When an extra oxygen atom in an interstitial position near the boundary between HfO2 (amorphous) and WSe2 (monolayer) (0.2 Å into the monolayer WSe2 from interface 1, bonded to 1 Hf + 1 Se at charge 0, bonded to 3 Hf at charge -2) is calculated with HISS (remark: one site in one model; shallow levels aren't counted; the defect moves or rebonds away from this site; its depth differs with its charge), the stable charge with the Fermi level at the VBM of monolayer WSe2 is 0.00 e and the stable charge with the Fermi level at the CBM of monolayer WSe2 is -2 e.